Computed values

compound & space group & functional & result \\
\hline
Ti$_{2}$Pt$_{2}$AlSb & I$\bar{4}$2d, #122 & DFT (r2SCAN) & hole mass (in the ab plane) 2.4 m_e; hole mass (along c) 2.5 m_e \\
Na$_{2}$UPu$_{2}$Se$_{6}$ & C2/m, #12 & r2SCAN+rVV10 & hole mass (along a) 0.76 m_e; hole mass (along b) 2.3 m_e; hole mass (normal to the ab plane) 18 m_e \\
C$_{18}$H$_{16}$N$_{2}$O$_{4}$ & P$\bar{1}$, #2 & r2SCAN+rVV10 & hole mass (at 21° from the normal to the bc plane) 5.0 m_e; hole mass (at 17° from [11−1]) 12 m_e; hole mass (at 19° from c) 21 m_e \\
TaRhS$_{4}$ & Pmn2$_{1}$, #31 & r2SCAN+rVV10 & hole mass (along a) 1.3 m_e; hole mass (along b) 2.1 m_e; hole mass (along c) 7.3 m_e \\
wurtz-stannite Cu$_{2}$MnSiS$_{4}$ & - & DFT (r2SCAN) & hole mass (along a) 0.88 m_e; hole mass (along c) 2.7 m_e; hole mass (along b) 3.4 m_e \\
Na$_{2}$TlFeF$_{6}$ & R3, #146 & r2SCAN+U & hole mass (in the ab plane) 7.3 m_e; hole mass (along c) 7.0 m_e \\
Ca$_{3}$Ge$_{2}$As$_{4}$ & P2$_{1}$/c, #14 & DFT (r2SCAN) & hole mass (at 12° from [101]) 0.44 m_e; hole mass (along b) 0.54 m_e; hole mass (at 12° from [10−1]) 1.0 m_e \\
K$_{3}$Mg$_{2}$CdCl$_{9}$ & P$\bar{3}$m1, #164 & r2SCAN+rVV10 & hole mass (in the ab plane) 1.9 m_e; hole mass (along c) 1.9 m_e \\
Ca$_{2}$PtSnO$_{6}$ & P2$_{1}$/c, #14 & DFT (r2SCAN) & hole mass (along b) 1.7 m_e; hole mass (at 11° from a) 1.8 m_e; hole mass (at 11° from the normal to the ab plane) 2.1 m_e \\
Ba(BF4)2 & C2/m & DFT (r2SCAN) & hole mass (along b) 8.9 m_e; hole mass (at 5° from a) 18 m_e \\
In7GaO12 & C2/c & DFT (r2SCAN) & hole mass (at 6° from a) 4.3 m_e; hole mass (along b) 5.7 m_e; hole mass (at 6° from the normal to the ab plane) 7.3 m_e \\
ScHBr$_{2}$ & R3m, #160 & r2SCAN+rVV10 & hole mass (in the ab plane) 1.5 m_e; hole mass (along c) 0.70 m_e \\
Ba2ZnSe3 & Pnma & r2SCAN+rVV10 & hole mass (along c) 0.82 m_e; hole mass (along a) 0.98 m_e; hole mass (along b) 2.2 m_e \\
Na$_{3}$AgZr$_{2}$Se$_{6}$ & C2/m, #12 & DFT (r2SCAN) & hole mass (at 9° from a) 0.46 m_e; hole mass (along b) 0.57 m_e; hole mass (at 9° from the normal to the ab plane) 1.5 m_e \\
Ca$_{2}$ZnSb$_{2}$ & P2$_{1}$/c, #14 & r2SCAN+rVV10 & hole mass (along c) 0.27 m_e; hole mass (along b) 0.39 m_e; hole mass (along a) 0.47 m_e \\
Li$_{6}$Ir$_{2}$O$_{7}$ & P$\bar{1}$, #2 & DFT (r2SCAN) & hole mass (at 14° from [10−1]) 2.6 m_e; hole mass (at 14° from [111]) 4.2 m_e; hole mass (at 21° from the normal to the ac plane) 8.9 m_e \\
BaCa2RhO5 & Immm & DFT (r2SCAN) & hole mass (along a) 1.7 m_e; hole mass (along b) 3.3 m_e; hole mass (along c) 36 m_e \\
Ca$_{4}$AsTe$_{2}$Cl & P2/m, #10 & r2SCAN+rVV10 & hole mass (along b) 0.44 m_e; hole mass (at 5° from [101]) 0.48 m_e; hole mass (at 5° from [10−1]) 1.3 m_e \\
K4AtO5 & I4 & DFT (r2SCAN) & hole mass (in the ab plane) 13 m_e \\
Ba2PbYbO6 & P-1 & DFT (r2SCAN) & hole mass (at 2° from the normal to the ab plane) 2.0 m_e; hole mass (at 14° from a) 3.8 m_e; hole mass (at 14° from b) 4.6 m_e \\
Ca$_{3}$Al$_{2}$N$_{4}$ & Pnnm, #58 & DFT (r2SCAN) & hole mass (along c) 0.49 m_e; hole mass (along a) 2.2 m_e; hole mass (along b) 13 m_e \\
C$_{4}$H$_{18}$CaCl$_{2}$O$_{8}$ & C2/c, #15 & r2SCAN+rVV10 & hole mass (at 7° from a) 8.9 m_e; hole mass (at 7° from the normal to the ab plane) 34 m_e; hole mass (along b) 36 m_e \\
LaP$_{3}$O$_{9}$·3H$_{2}$O & P$\bar{6}$, #174 & DFT (r2SCAN) & hole mass (in the ab plane) 17 m_e; hole mass (along c) 14 m_e \\
MgHg(SO4)2 & C2/m & DFT (r2SCAN) & hole mass (at 4° from [101]) 1.6 m_e; hole mass (along b) 2.1 m_e; hole mass (at 4° from [10−1]) 4.0 m_e \\
NaAlSi$_{3}$O$_{8}$ & P$\bar{1}$, #2 & DFT (r2SCAN) & hole mass (at 9° from [111]) 3.0 m_e; hole mass (at 13° from c) 11 m_e; hole mass (at 8° from [1−10]) 25 m_e \\
PrNdGeI$_{2}$ & P3m1, #156 & r2SCAN+rVV10 & hole mass (in the ab plane) 0.77 m_e; hole mass (along c) 7.5 m_e \\
K2CaCeF8 & I-4m2 & DFT (r2SCAN) & hole mass (in the ab plane) 8.2 m_e; hole mass (along c) 2.9 m_e \\
Sr3P2S8 & R-3c & r2SCAN+rVV10 & hole mass (in the ab plane) 3.3 m_e; hole mass (along c) 5.8 m_e \\
Sr2Br3Cl & C2/m & r2SCAN+rVV10 & hole mass (along b) 3.8 m_e; hole mass (along a) 5.4 m_e; hole mass (normal to the ab plane) 27 m_e \\
NaZnCo$_{2}$F$_{8}$ & Cmmm, #65 & r2SCAN+U & hole mass (along a) 16 m_e; hole mass (along c) 42 m_e \\
FeCr2SeS3 & Imm2 & DFT (r2SCAN) & hole mass (along b) 3.1 m_e; hole mass (along a) 4.5 m_e; hole mass (along c) 4.6 m_e \\
FrPaB$_{2}$O$_{6}$ & Pmn2$_{1}$, #31 & DFT (r2SCAN) & hole mass (along b) 0.55 m_e; hole mass (along c) 3.5 m_e; hole mass (along a) 7.2 m_e \\